Simulation summary

PBE+D3(BJ) run on WSSe, sheet, two layers, parallel, Se over a hollow (remark: doubtful) finished: ionization potential = 5.63 eV
PET-MAD-S 1.6 (machine-learned potential) run on Ga2Al2AsP2Sb (Pm) finished: bulk elastic modulus = 67 GPa
PBE run on HgN2Si (P3m1) (remark: doubtful: it includes the strain energy of another functional's geometry) finished: E_f = 0.27 eV/atom
SevenNet-0 (machine-learned potential) run on LaLu2AlO6 (R3) finished: volume = 13.3 A^3/atom
r2SCAN run on ordered PbSnSTe0.5Se0.5 (Pm), 1/1 superlattice (remark: doubtful) finished: me* = 0.33 m_0
PBEsol run on AlNa6SnZn (Cm), 1/1 superlattice finished: density of states within about 0.4 eV of the Fermi energy = 0.355 states/eV per atom
PBEsol run on LaCeCl6 (P-6) (remark: doubtful: it includes the strain energy of another functional's geometry) finished: E_f = -2.39 eV/atom
r2SCAN run on TiVSi2 (Immm) finished: density of states within about 0.4 eV of the Fermi energy = 0.579 states/eV per atom
PBE run on AlInB2Sb4 (P-4m2), 2 + 2 superlattice finished: calculated density = 5.357 g/cm³, mean nearest-neighbor separation = 2.468 Å, a-axis lattice constant = 4.066 Å, lattice constant c = 24.39 Å, mean In–neighbor distance (4 nearest neighbors) = 2.790 Å, mean Al–neighbor distance (4 nearest neighbors) = 2.640 Å
PBEsol run on BiNi2Sn (P-3m1), 4/4 superlattice finished: density of states within about 0.4 eV of the Fermi energy = 0.549 states/eV per atom
r2SCAN+rVV10 run on MoSTe, 2D form, 2L, θ = 180°, Te atop S (remark: doubtful) finished: vacuum work function = 6.04 eV
LDA run on molybdenum diselenide, 2D form, bilayer, parallel stacking, Se over Mo finished: theoretical minimum vertical band gap = 1.481 eV
MACE-MPA-0 (machine-learned potential) run on PdNiSi2 (Pmn21) finished: modulus of rigidity (Hill average) = 66.62 GPa, modulus of elasticity (Hill average) = 175.4 GPa, Γ-point frequency of the computational cell's topmost phonon branch = 380.2 cm^-1
PET-OMat-S (machine-learned potential) run on MnNiO6Y2 (P-6m2), 1/1 superlattice finished: bulk elastic modulus = 145 GPa
PBEsol run on ordered BTa0.5Nb0.5O4 (Pmma), 2/2 superlattice finished: mean Nb–neighbor distance (8 nearest neighbors) = 2.069 Å
PBE run on ordered Cd0.5Zn0.25Hg0.25Se0.5Te0.5 (Pc), 2/2 superlattice finished: E_f = -0.46 eV/atom
LDA run on platinum diselenide, 2D form, parallel-stacked bilayer with Se directly above non-interfacial Se finished: ionization potential = 4.94 eV
PBEsol run on CoNi2Pd (P2/m) finished: calculated density = 10.13 g/cm³, mean nearest-neighbor separation = 2.531 Å, a-axis lattice constant = 4.375 Å, lattice parameter b = 2.559 Å, lattice constant c = 4.391 Å, lattice parameter β (conventional cell) = 109.4 °
HSEsol run on SnTe2Zn, 2D form, 180°-twisted bilayer, Te-on-Te stacking (remark: doubtful) finished: electron affinity χ = 5.38 eV
PBE run on Ge4Ni2PtRu (Pm) finished: calculated density = 9.711 g/cm³, mean nearest-neighbor separation = 2.428 Å, a-axis lattice constant = 5.439 Å, lattice parameter b = 3.545 Å, lattice constant c = 6.245 Å, lattice parameter β (conventional cell) = 90.12 °
r2SCAN+D3(BJ) run on ordered In0.75Ga0.25Te0.5S0.5 (P3m1) finished: calculated density = 5.122 g/cm³, mean nearest-neighbor separation = 2.631 Å, a-axis lattice constant = 4.027 Å, lattice constant c = 16.93 Å, mean S–neighbor distance (3 nearest neighbors) = 2.524 Å
HSE06 run on InSbSe2Te, 2D form, 0°-stacked bilayer with Te directly above non-interfacial Se (remark: doubtful) finished: electron affinity χ = 5.60 eV
r2SCAN run on Co4Ru (C2/m) (remark: doubtful: it includes the strain energy of another functional's geometry) finished: E_f = 0.12 eV/atom
PBE run on Al2As2InP (Imm2) finished: mh* (harmonic average over directions) = 0.195 m_0
PET-MAD-S 1.6 (machine-learned potential) run on ordered Cd0.75Hg0.25S0.5Te0.5 (P3m1) finished: E_f = -0.54 eV/atom
r2SCAN run on GeHfO8Zr2 (P1), 1/1 superlattice (remark: doubtful) finished: mh* (harmonic average over directions) = 1.832 m_0
PET-MAD-S 1.6+D3(BJ) (machine-learned potential) run on MgI2, sheet finished: E_f = -1.42 eV/atom
LDA run on ReW2 (Fmmm) finished: density of states within about 0.4 eV of the Fermi energy = 0.785 states/eV per atom
PBE run on TaNb3C2N2 (Pmm2), 2 + 2 superlattice finished: E_f = -0.83 eV/atom
PET-MAD-S 1.6+D3(BJ) (machine-learned potential) run on AlAsS2Se2 (P-4) finished: bulk elastic modulus = 19 GPa
LDA run on tin monophosphide (P-3m1) finished: density of states within about 0.4 eV of the Fermi energy = 0.233 states/eV per atom
revTPSS run on boron phosphide, 2D form, 2L, θ = 0°, B-over-hollow registry (remark: doubtful) finished: ionization potential = 5.07 eV